Simulation summary

An inhibitor layer of FC6H4NH2 (bound by FC6H4NH2 → C6H5NF* + ½ H2) on bare Ru(0001) surface (surface cell area 1.57 nm²) was studied in r²SCAN+rVV10 (remark: this method missed its lab check on layers' densities and losses), where its areal density at saturation (limit: no sites left, or further molecules bound more than 2.0 eV less strongly than the first) equals 2.5 molecules per nm².
Within rev-vdW-DF2, adsorbed AlCl3 on NiAl(110) (mixed Al/Ni termination, Cl precoverage 7.5 nm⁻²) (supercell area of 0.94 nm²) (remark: the layer rearranges into a higher form than its reference, and a lower one may exist; an adsorbed state may be short-lived) is found to have a sum of net atomic Bader charges over the adsorbate of -0.25 e, a ΔΦ (after minus before adsorption) of 1.13 eV and a maximum harmonic vibrational wavenumber of the adsorbate of 473 cm-1.